First-principles data

We ran PBEsol on a neutral Ga vacancy (site 4 of 4) in Ga9NAs8 [P31m] (36-atom cell, from the pure elements) (remark: doubtful) and found that its formation energy E$_{f}$ is 2.64 eV. We ran PET-OMat-S+D3(BJ) (machine-learned potential) on SrCaNI [R$\bar{3}$m, No. 166] and found that its volume is 24.2 Å^3/atom. We ran vdW-DF2 on NbCo2Cu [Fm-3m] and found that its calculated E$_{g}$ is 0.00 eV. We ran r2SCAN on a neutral Cu self-interstitial ($\mathrm{Cu_{i}}$) in BaAg$_{2}$CuF$_{8}$ [I$\bar{4}$, No. 82] (24-site supercell, all Δμ = 0 relative to the elemental phases) (remark: doubtful: the cell, or its vacuum, may be too small for this result) and found that its formation energy E$_{f}$ is -1.99 eV. When Ba replacing Sr ($\mathrm{Ba_{Sr}}$) (8-fold site) in beta-Sr$_{2}$SiO$_{4}$ [P2$_{1}$/c, No. 14] (on 1 of 8 sublattice sites) is calculated with r²SCAN+D3(BJ) (remark: doubtful: it includes the strain energy of another functional's geometry), the substitution energy is 0.47 eV. We ran r2SCAN on Ag$_{5}$Cu$_{4}$ [P31m, No. 157] and found that its unit-cell parameter a is 4.836 angstrom and its c-axis length is 6.607 angstrom. When the (100) ordered Hf$_{0.8}$Ti$_{0.2}$N surface [I4/m, No. 87] (film thickness 3.5 Å) is calculated with r2SCAN, the electronic density of states near the Fermi level (within about 0.2 eV) is 0.473 states/eV per atom. We ran AM05 on a neutral Fe-site vacancy ($\mathrm{V_{Fe}}$) in Fe$_{2}$AlSi [Pm$\bar{3}$m, No. 221] (32-atom host supercell) and found that its electronic density of states near the Fermi level (within about 0.4 eV) is 0.671 states/eV per atom, its spin polarisation in the vicinity of the Fermi level is -27.05 %, its net spin magnetization integrated over the cell is 3.857 μB and its maximum spin magnetic moment on a single atom is 1.652 μB. We ran PBEsol on Zr replacing Ti ($\mathrm{Zr_{Ti}}$) (site 2 of 3) in SrPb$_{2}$Ti$_{3}$O$_{9}$ [Pm, No. 6] (on 1 of 6 sublattice sites) (remark: doubtful: the cell isn't fully relaxed) and found that its substitution energy is -0.60 eV. We ran HSEsol on the (11$\bar{2}$0) ordered Mg$_{0.25}$Zn$_{0.75}$S$_{0.25}$Se$_{0.75}$ surface [P3m1, No. 156] (film thickness 6.0 Å) and found that its valence band maximum below the vacuum level is 6.67 eV. When As replacing Se ($\mathrm{As_{Se}}$) (site 6 of 6) in TaW$_{3}$Se$_{6}$Te$_{2}$ [P3m1, No. 156] (on 1 of 18 sublattice sites) is calculated with r²SCAN+D3(BJ), the substitution energy is 1.43 eV. We ran r²SCAN+rVV10 on the (110) Pd$_{4}$P surface [I4$_{1}$/a, No. 88] (film thickness 5.4 Å) and found that its E$_{surf}$ is 1.68 J/m2. We ran MACE-MPA-0 (machine-learned potential) on V$_{2}$AgGa [P2$_{1}$/m, No. 11] and found that its Voigt–Reuss–Hill shear modulus is 33.55 GPa, its Young's modulus (Voigt–Reuss–Hill average) is 92.15 GPa, its maximum zone-centre phonon frequency ω$_{max}$ of the modelled cell is 213.7 cm^-1, its polycrystalline Poisson's ratio ν (Hill average) is 0.373, its v$_{L}$ (polycrystal) is 4.632 km s⁻¹ and its polycrystalline transverse sound velocity is 2.083 km s⁻¹. We ran r²SCAN+SOC on the (110) Zn$_{3}$S$_{2}$Se surface [Cmc2$_{1}$, No. 36] (film thickness 7.6 Å) and found that its EA is 3.30 eV. When CsCdAs [P4/nmm] is calculated with HISS, the calculated E$_{g}$ is 1.05 eV. We ran r2SCAN on the (11$\bar{2}$0) K$_{4}$CdBi$_{2}$ surface [R$\bar{3}$m, No. 166] (film thickness 6.1 Å) and found that its valence band maximum below the vacuum level is 2.64 eV.